{"compound": "atomic H adsorbed on Mo(321) precovered with 1.8 C6H6 per nm²", "system": "1.67 nm² cell", "method": "rev-vdW-DF2", "shortest interfacial H–Mo bond, adsorbate H to surface Mo [Å]": 1.91}
{"compound": "c-diindium trioxide", "system": "substitutional As on the O site, q = +3, As relaxed into a vacancy–As_i-like complex, phonon–electron scattering omitted, n_def = 1 × 10^20 cm^-3", "method": "HSE06 (partly with r2SCAN force constants) + T-matrix and Boltzmann transport", "remark": "the same calculation in r2SCAN missed its lab check on dopants that give free carriers; the defect's scattering is probably a little low", "drop in κ_lat at room temperature [%]": 44, "excess thermal resistivity at room temperature [m K/kW]": 61}
{"compound": "2H-aluminium nitride", "system": "substitutional Mo on the Al site, charge -1, spin 2, about C1 symmetry, nucleus: Al with 4 N at 1.82 to 1.91 Å, 3.11 Å from the atom with the most spin", "method": "DD-PBE0 on HSE06 geometries", "remark": "the isotropic part lacks core polarization", "isotropic hyperfine parameter a for ²⁷Al [MHz]": 6.16, "²⁷Al anisotropic hyperfine constant b (A∥ = a + 2b) [MHz]": -0.58}
{"compound": "reaction Rh(MeCp)(chd)* + O* → Rh(cyclo[C(CH2)CHCHCHCH])(chd)* + OH* on Rh(111) precovered with 7.6 O per nm²", "system": "1.57 nm² cell, chd: 1,3-cyclohexadiene", "method": "r2SCAN+rVV10//rev-vdW-DF2", "remark": "the same calculation in rev-vdW-DF2 missed its lab check on clean surfaces' barriers; the layer has a lower arrangement that the search missed; the layer rearranges into a higher form than its reference, and a lower one may exist; the search may have missed a lower arrangement of the layer; the slab's lower magnetic state isn't used; it binds differently on the clean surface; the clean surface's cell may differ in width", "transition-state destabilisation relative to the clean surface, both energies referenced to the gas (positive = less stable) [eV]": 1.18}
{"compound": "adsorbate-free Ta (110) facet", "system": "N atom (bonded to 2 C, and to 2 Ta of the surface) of intact adsorbed pyridine, surface coverage 0.81 nm⁻²", "method": "PBEsol ΔSCF on r2SCAN+rVV10 geometries", "remark": "its lab check passed, but had no case like this", "N 1s binding energy (referenced to the Fermi level, calibrated to one measured line) [eV]": 398.82}
{"compound": "interstitial Pd atom in amorphous hydrogenated silicon carbonitride, a-SiCN:H, containing 39 at.% H", "system": "-1 charge state, Fermi level at the middle of the gap, averaged over supercells using the most stable site in each", "method": "r2SCAN+rVV10 on r2SCAN geometries", "remark": "not checked against measurements; the glass is a bond-switching model", "dissolution energy relative to bulk Pd [eV]": 2.08, "solution energy (atomic Pd reference) [eV]": -2.36}
{"compound": "the aqueous cleavage of the W-O bond of WO2(OH)-OWO2OH (a cluster model of WO3) by NH2OH (by its O)", "system": "3 further explicit waters, etchant at 1 mol/L, an alternative to the lowest path found, a path on which the metal first binds the new group", "method": "PBE0-D3(BJ)/SMD//B3LYP-D4", "remark": "this method missed its lab check; the metal has fewer neighbors than in many solids, so may react far more easily than its film; the metal may hold too few waters; ωB97M-V's barriers on metals are below measured ones; forms with a further bridge, which can be much lower, were left out", "overall free-energy barrier ΔG‡ (25 °C, largest climb from the reactants or any earlier minimum) [kJ/mol]": 43.6}
{"compound": "reaction Ta(CH3)3Cl2* + Al* -> Ta(CH3)3Cl* + AlCl* on aluminum-terminated Al3Ta(110) precovered with 17.2 Al/nm²", "system": "A = 1.4 nm²", "method": "rev-vdW-DF2", "remark": "this method missed its lab check on clean surfaces' barriers; a lower path, on which other bonds change too, may exist", "energy barrier measured from the isolated adsorbed reactants [eV]": 0.54}
{"compound": "(11-20) surface of α-AlF3", "system": "reaction AlI2* + F* → Al vacancy + AlFI2(g) at a top Al atom (originally bonded to 5 F), cell area 1.39 nm²", "method": "rev-vdW-DF2//r2SCAN+rVV10", "remark": "not checked against measurements; a state may be metastable", "ΔE_des of the etch product [eV]": 2.88}
{"compound": "tantalum diboride", "space_group": "P6/mmm", "system": "vacancy-mediated Re diffusion, Ta-site substitutional–vacancy pair, vacancy also on the Ta site", "method": "RPBE on r2SCAN geometries", "remark": "the same calculation in r2SCAN missed its lab check", "diffusion activation energy at constant vacancy concentration [eV]": 4.70}
{"compound": "θ-aluminum(III) oxide", "space_group": "C2/m", "system": "defect pair of substitutional Mg on the Al site and H at an interstitial site, charge +1, spin 1/2, on the Al site with 6 O at a mean 1.93 Å, about C1 symmetry, nucleus: O with 3 Al at 1.76 to 1.90 Å, 2.94 Å from the atom with the most spin", "method": "r2SCAN on HSE06 geometries", "remark": "HSE06, which gave the structure, may spread the hole too far; in a test radical the isotropic part was over 25% off the all-electron value", "¹⁷O hyperfine coupling (Axx + Ayy + Azz)/3 [MHz]": -10.3, "¹⁷O anisotropic hfi parameter (A∥ − a)/2 [MHz]": -10.5}
{"compound": "adsorbate-free β-phase Ga2O3(010)", "system": "ordered monolayer of the amine C6H7N (R-NH2 → RNH2*, R = phenyl), areal density 4.37 nm⁻², 3-molecule supercell", "method": "optB88-vdW on rev-vdW-DF2 geometries", "remark": "not checked against measurements; the uncoated surface has a lower, rebuilt form", "per-molecule reaction energy ΔEr (from the uncoated surface and gaseous reactant, ΔEr < 0 favorable) [eV]": -1.87}
{"compound": "amorphous ternary oxide containing indium and zinc in a mole ratio of 2 to 1", "system": "O atom (neighbours In at 2.07 Å (which has 5 O), In at 2.10 Å (5 O), In at 2.13 Å (5 O); 2.63 Å from the defect) at an O vacancy (charge 0; the missing O was bonded to 3 In and 1 Zn; nearest metals In at 1.6 Å, In at 2.1 Å, In at 2.4 Å, Zn at 2.7 Å and In at 3.7 Å)", "method": "r2SCAN ΔSCF", "remark": "not checked against measurements; a learned potential made the glass; it may ionize in a larger cell", "O 1s core-level binding energy shift relative to the O average in the defect-free film [eV]": -0.18}
{"compound": "4H-carborundum", "system": "defect pair of substitutional Mg on the Si site and substitutional P on the C site, on the quasi-cubic site of C and the quasi-cubic site of Si, net spin 2 μB at charge +1 and 1 μB at charge 0", "method": "HSE06", "remark": "the spin is unsure", "E(1+/0) - E_VBM [eV]": 0.44, "E_CBM - E(1+/0) [eV]": 2.70}
{"compound": "amorphous InGaZnO4 quenched at 270 K/ps", "system": "O atom (bonded to 2 In, 1 Ga and 1 Zn; 3.92 Å from the defect) at an O vacancy with one H 4.0 Å away (charge +1; as H on metal; the missing O was bonded to 1 In and 2 Zn; the metals nearest to the vacant site are Zn at 1.8 Å, In at 2.2 Å, Zn at 2.3 Å, In at 2.8 Å and Ga at 3.1 Å)", "method": "LAK on r2SCAN geometries", "remark": "such values missed their lab check; a learned potential made the glass; includes a lasting rearrangement of the glass", "oxygen-17 quadrupolar coupling C_Q [MHz]": 2.30}
{"compound": "wurtzite ZnO", "space_group": "P63mc", "system": "Mg on Zn's site next to Sn on Zn's site, charge +1, spin 1/2, about Cs symmetry, nucleus: Zn with 4 O at 1.94 to 2.04 Å, 3.31 Å from the atom with the most spin, mean of 2 alike", "method": "r2SCAN on HSE06 geometries", "remark": "probably depends on the cell's size", "eQV_zz/h (⁶⁷Zn) [MHz]": 14.1, "Voronoi spin population of the atom [electrons]": 0.010}
{"compound": "polar orthorhombic ZrO2 (space group Pca2_1) with 6.25% of the cations replaced by Y and 3.12% of the anions replaced by H", "system": "cell relaxed to zero stress, single Zr30Y2O62H2 SQS, all units switched together through Pbcm, oxygen penetrating the cation planes", "method": "r2SCAN", "remark": "the same calculation in r2SCAN+rVV10 missed its lab check; real films switch at far lower fields", "intrinsic coercive field for forward switching, from the steepest slope of the energy path [MV/cm]": 14.1, "intrinsic switching field from the maximum slope of the energy path, backward [MV/cm]": 14.1}
{"compound": "polar orthorhombic (Pca21) Hf0.5Zr0.5O2 with Ba on 6.25% of the cation sites and compensating vacancies on 3.12% of the O sites", "system": "(001) film at 0% biaxial strain, one quasi-random Hf15Zr15Ba2O62 cell, uniform polarization reversal with oxygen crossing the cation planes, through Pbcm", "method": "PBEsol", "remark": "the same calculation in r2SCAN+rVV10 missed its lab check; real films switch at far lower fields", "intrinsic coercive field for forward switching, from the steepest slope of the energy path [MV/cm]": 16.8, "intrinsic switching field from the maximum slope of the energy path, backward [MV/cm]": 17.2}
{"compound": "amorphous ternary oxide containing indium and zinc in a mole ratio of 1 to 3", "system": "O atom (bonded to 4 Zn; 3.48 Å from the defect) at interstitial H (charge +1; as a hydroxyl; nearest metals Zn at 2.2 Å, Zn at 2.5 Å, In at 2.7 Å, In at 2.8 Å and Zn at 2.8 Å)", "method": "HSE06 on r2SCAN geometries", "remark": "such values missed their lab check; a learned potential made the glass", "oxygen-17 quadrupolar coupling C_Q [MHz]": 1.26}
{"compound": "ceria (ceric oxide)", "system": "B at an interstitial site", "method": "HSE06", "remark": "r2SCAN misplaces the host's 4f levels; a lower state may be missing; the host's gap may be too narrow; this method missed its lab check", "E(3+/2+) - E_VBM [eV]": 2.65, "E_CBM - E(3+/2+) [eV]": 0.98, "E(2+/1+) - E_VBM [eV]": 2.98, "E_CBM - E(2+/1+) [eV]": 0.65}
{"compound": "aqueous oxidation of the Si-Si bond of SiH(NH2)2-SiH3 (a cluster model of silicon-rich nitride) by HO2⁻", "system": "microsolvated by 3 additional H2O, c(etchant) = 1 mol/L, oxidation in multiple steps", "method": "r2SCAN-D4/SMD//B3LYP-D4", "remark": "this method missed its lab check; the change with temperature is unreliable; probably overstates the barrier, as another protonated group would leave first", "decadic logarithm of the Eyring–Polanyi rate per bond in s⁻¹ at 80 °C with etchant at 1 mol dm⁻³": 7.9}
{"compound": "GeS2 glass", "system": "one CO2 molecule, single-cell bottleneck, center-to-nearest-atom distance 1.87 Å in the pristine glass, closest approach 2.87 Å between O and S", "method": "rev-vdW-DF2 on r2SCAN+rVV10 geometries", "remark": "not checked against measurements; a learned potential made the glass", "permeation energy barrier ΔE_perm (top of the easiest pathway through the glass, with the free gas as zero) [eV]": 0.49}
{"compound": "crystalline Sc(C17H29)(C8H8)", "system": "molecular crystal, space group P21/c, Z = 4 in the primitive cell, hypothetical structure based on the Y analogue", "method": "rev-vdW-DF2", "remark": "this method missed its lab check on differences between like compounds; this functional's sublimation energies depend on the pseudopotentials", "electronic sublimation energy (no vibrational corrections) [kJ/mol]": 132.7, "sublimation enthalpy at 298 K, estimated as the static lattice energy magnitude minus 2RT [kJ/mol]": 127.8, "E(unrelaxed isolated molecule) − E(crystal per molecule) [kJ/mol]": 136.9, "negative of the intramolecular strain energy in the crystal [kJ/mol]": -4.2}
{"compound": "(-111) surface of monoclinic HfO2, originally clean, then dosed with 0.8 HF per nm²", "system": "recoil ejection of HfF from the surface, outward-normal kick to the whole HfF group incl. shared ligands, 6 Hf-O and 1 F-Hf bonds to the surface, Hf 1.71 Å below the highest atom, 1.31 nm² cell, 0 K, one trajectory, 16.88 eV recoil, departing fragment = kicked atoms plus ligands that stayed on them, minus any that broke away", "method": "r2SCAN molecular dynamics", "remark": "may be off, as the trajectory didn't conserve energy well", "inward force on the departing fragment at 13.3 fs [eV/Å]": 6.14, "inward force on the departing fragment at 26.8 fs [eV/Å]": 6.78, "inward force on the departing fragment at 43.3 fs [eV/Å]": 6.01, "inward force on the departing fragment at 62.8 fs [eV/Å]": 5.79, "inward force on the departing fragment at 86.8 fs [eV/Å]": 3.20, "inward force on the departing fragment at 119.8 fs [eV/Å]": 3.36}
{"compound": "ordered In0.25Al0.75As", "space_group": "P-43m", "system": "Cr at an interstitial site, ordered phase of the alloy", "method": "HSE06", "remark": "a lower state may be missing; a further charge may be stable; this method missed its lab check", "q_min (lowest stable charge state) [e]": 0.00}
{"compound": "V-for-Ta substitution in amorphous Ta2N", "system": "unweighted average over sites", "method": "PBEsol on r2SCAN geometries", "remark": "not checked against measurements; a learned potential made the glass; sites were chosen for an easy hop of the host's atom", "dopant–vacancy pair binding energy, adjacent Ta vacancy, positive if attractive [eV]": -0.15, "hopping barrier to a neighbouring vacant Ta site [eV]": 0.57, "vacancy-assisted diffusion activation energy measured from the Ta self-diffusion value (difference of migration barriers, less the binding to the vacancy) [eV]": 0.03}
{"compound": "fluorinated monoclinic ZrO2(-111), with 18.0 F per nm²", "system": "reaction Zr(OCH3)* + F* + CH3OH(g) → Zr(OCH3)2* + HF(g) at a top Zr atom (originally bonded to 6 F; already out on the surface, 6.4 Å from its lattice site), in a rebuilt form of the surface, 1.33 nm² cell", "method": "r2SCAN+rVV10", "remark": "not checked against measurements; includes a rearrangement of the surface; the surface has many rebuilt forms, and lower ones may exist; the surface is metastable, as it has a lower form", "reaction energy of the ligand's uptake [eV]": -0.02}
{"compound": "Al8SbAs7", "space_group": "F-43m", "system": "Cr on Al's site, an ordered alloy, on the 16e site with 3 As + 1 Sb neighbours at a mean 2.49 Å, with the pure elements as reservoirs", "method": "r2SCAN with HSE06 band edges", "remark": "not checked against measurements", "formation energy ΔEf with the Fermi level at the center of the bandgap [eV]": 1.72, "defect charge state q (EF at midgap) [e]": 0.00}
{"compound": "wurtzite gallium mononitride", "system": "defect pair of substitutional P on the N site and substitutional Sc on the Ga site, net magnetization 1 μB (q = +1), 0 μB (q = 0)", "method": "DD-r2SCAN", "remark": "the pair isn't bound at some charges; such values missed their lab check", "vertical transition energy for radiative electron capture, initial charge state +1 [eV]": 2.60, "Franck-Condon photoionization energy for hole release from charge +1 [eV]": 1.09}
{"compound": "thermal ALD of Ir on Ir(111) from Ir(Me-amd)(CO)2, then NH3, then H2", "system": "doses: 10 Pa for 2 s then 100 Pa for 10 s then 100 Pa for 10 s, with 5 s purges, Me-amd: N,N'-dimethylacetamidinate", "method": "a mean-field microkinetic model on optB88-vdW//rev-vdW-DF2 (worse than guessing on published processes)", "remark": "this model missed its lab check; the model has no sink for the precursor's carbon, so any that stays limits growth", "lower bound of the atomic layer deposition temperature window, scanned over 50–400 °C [°C]": 275}
{"compound": "interface model of monoclinic HfO2(001) on a-SiO2", "system": "O atom (bonded to 1 Si at 1.57 Å and 1 Hf at 1.96 Å with an angle of 158°; 4.3 Å from the defect's centre; 0.8 Å into the amorphous SiO2 from the interface) at interstitial H (charge -1; 0.5 Å into the amorphous SiO2 from the interface) in a stack", "method": "r2SCAN ΔSCF on HSE06 geometries", "remark": "atoms' shifts narrowly missed their lab check; one small model of the interface; includes this model's interface dipole", "shift in the oxygen 1s binding energy from its average in the interior of the monoclinic HfO2 in the structure without the defect [eV]": -0.31}
{"compound": "cubic diamond (carbon)", "system": "divacancy, net magnetization 0 μB (q = +2), 1 μB (q = +1)", "method": "HSE06", "remark": "such values missed their lab check", "relaxation energy in charge state +2, from the equilibrium geometry of charge state +1 [eV]": 0.11, "electron–phonon coupling strength (Huang–Rhys factor) in charge state +2, from the geometry of charge state +1": 1.4, "effective vibrational energy ħΩ of the charge +2 state along the +2/+1 configuration coordinate [meV]": 74, "relaxation energy in charge state +1, from the equilibrium geometry of charge state +2 [eV]": 0.11, "electron–phonon coupling strength (Huang–Rhys factor) in charge state +1, from the geometry of charge state +2": 1.4, "effective vibrational energy ħΩ of the charge +1 state along the +2/+1 configuration coordinate [meV]": 76}